C<sub>4</sub>HfNb<sub>2</sub>V in P4/mmm by PET-MAD-S 1.6 (machine-learned potential) -> ΔE<sub>f</sub> -0.71 eV/atom
Nb<sub>2</sub>Sn in Cmmm by HSE06 -> ΔE<sub>f</sub> -0.18 eV/atom